- UZrRh6 (space group P4/mmm): r²SCAN bare conduction-electron plasma energy E_p 4.82 eV, smallest principal Drude plasma energy ħω_p 4.45 eV, lowest volume plasmon energy E_p 10.70 eV, Q_LSP (−ε′/ε″) at 633 nm 0.00, percentage of solar radiation absorbed by an opaque slab 40 %, VLT (10 nm film) 23 %
- WMoB2 (space group I41md): r²SCAN bare conduction-electron plasma energy E_p 5.65 eV, smallest principal Drude plasma energy ħω_p 4.80 eV, Q_LSP (−ε′/ε″) at 633 nm 0.11, percentage of solar radiation absorbed by an opaque slab 34 %, VLT (10 nm film) 15 %, hyperbolic window width 0.00 eV